Simulation summary

A Hf antisite on the Ba site in Hf₂BaO₅ [C2/m] (site 4i at 0.15 0 0.5) was studied in r²SCAN with HSE06 band edges (remark: further charges may be stable), where its no. of unpaired e⁻ (charge +2) equals 0.00 and its no. of unpaired e⁻ (charge +1) equals 1. Interstitial N in GaAl3N4 [Pmn21] was studied in r²SCAN with HSE06 band edges, where its no. of unpaired e⁻ (charge +2) equals 1, its no. of unpaired e⁻ (charge +1) equals 2, its no. of unpaired e⁻ (charge 0) equals 1 and its no. of unpaired e⁻ (charge -1) equals 0.00. Ba on Sr's site in BaSr2As2 [P-3m1] was studied in r²SCAN+rVV10 with HSE06 band edges, where its no. of unpaired e⁻ (charge +1) equals 1 and its no. of unpaired e⁻ (charge 0) equals 0.00. A Nb-on-Sn substitution in SnBaF₆ [R3̄] was studied in r²SCAN with HSE06 band edges, where its no. of unpaired e⁻ (charge +1) equals 0.00, its no. of unpaired e⁻ (charge 0) equals 1 and its no. of unpaired e⁻ (charge -1) equals 0.00. Within r²SCAN with HSE06 band edges, a S antisite on the Al site in olivine-type Al₂MgS₄ (site 4c at 0.41 0.25 0.91) is found to have a no. of unpaired e⁻ (charge +3) of 0.00, a no. of unpaired e⁻ (charge +2) of 1, a no. of unpaired e⁻ (charge +1) of 0.00, a no. of unpaired e⁻ (charge 0) of 1 and a no. of unpaired e⁻ (charge -1) of 0.00. A Sr-on-Ag substitution in Cu₂AgPS₄ [Pmn2₁] was studied in r²SCAN with HSE06 band edges, where its no. of unpaired e⁻ (charge +1) equals 0.00, its no. of unpaired e⁻ (charge 0) equals 1 and its no. of unpaired e⁻ (charge -1) equals 0.00. Within r²SCAN with HSE06 band edges, substitutional Na in diamond cubic Si [Fd3̄m] is found to have a no. of unpaired e⁻ (charge 0) of 1 and a no. of unpaired e⁻ (charge -2) of 1. A Sb-on-Ge substitution in ZnBa₂Ge₂O₇ [P4̄2₁m] was studied in r²SCAN with HSE06 band edges, where its no. of unpaired e⁻ (charge +1) equals 0.00, its no. of unpaired e⁻ (charge 0) equals 1 and its no. of unpaired e⁻ (charge -1) equals 0.00.